Calculated properties

compound  space group  system  method  remark  substitutional energy [eV]
AuNiSb  F-43m  mercury replacing gold, 1/8 substitution  HSE06  doubtful  0.11
pyrite-type PbO2  Pa-3  Nb substituting for Pb, 1 in 16  r2SCAN  -  -7.08
ThSi2-type Si₂Y  I4₁/amd  germanium replacing silicon, 1/20 substitution  r2SCAN  -  0.11
γ-N₃Nb₄  I4/mmm  iron replacing niobium (5-fold site), 1/20 substitution  PBEsol  -  2.41
ordered K₀.₅Li₀.₅CuBr₂  I222  zinc replacing lithium, 1/4 substitution  HSE06  doubtful: it includes the strain energy of another functional's geometry  3.72
α-O₂Te  P4₁2₁2  calcium replacing tellurium, 1/8 substitution  HSE06  doubtful: it includes the strain energy of another functional's geometry  -3.59
CGaMo₂ MAX phase  P6₃/mmc  bromine replacing carbon, 1/8 substitution  vdW-DF2  -  3.59
Ba₃Cr₂O₈  R-3m  tungsten replacing chromium, 1/4 substitution  r2SCAN  doubtful: it includes the strain energy of another functional's geometry  -1.29
HfNb4MoN6  R3  Bi substituting for Hf, 1 in 4  BEEF-vdW  doubtful: it includes the strain energy of another functional's geometry  7.76
As₄BeCdSn₂  I-4  silicon replacing tin (site 2 of 2), 1/8 substitution  rSCAN  doubtful: it includes the strain energy of another functional's geometry  0.00
MoIr3  P63/mmc  Y substituting for Mo, 1 in 6  PBEsol  -  -0.31
tetragonal BaO₂  I4/mmm  zirconium replacing barium, 1/16 substitution  HSE06  doubtful: the cells may differ in a second way, such as a distortion that only some of them made, so their differences needn't come from the stated change  -1.89